Computed values

Task: estimate the transition-state theory on optB88-vdW//r²SCAN+rVV10 result for Hf(NO3)4 adsorbed on a full inhibitor layer of acetylacetone (enol) (bound by Hacac + NH2* → C5H7O2* + NH3; 3.4 per nm²) on amorphous Si3N4 with 4.3 NH2 and 4.3 NH per nm² (1.16 nm² cell) (remark: not checked against measurements; one patch of a glass that a learned potential made; the slab has a lower form; with estimated vibrations).
Answer: Arrhenius activation energy of molecular desorption (250 °C) 1.62 eV, log10 of the rate constant of molecular desorption in s⁻¹ (150 °C) 1.3, log10 of the rate constant of molecular desorption in s⁻¹ (250 °C) 5.0 and log10 of the rate constant of molecular desorption in s⁻¹ (350 °C) 7.5